Calculated properties

Task: estimate the DFT-HSE06 result for Ba2Zn2Se3S (C2/m).
Answer: calculated band gap 2.8 eV

Q: What does MN15-L give for hexagonal Mg$_{2}$Sc$_{2}$O$_{5}$ (#194) (uniaxial strain ∥ [1-100]: -4.5%)?
A: The calculated band gap is 3.7 eV.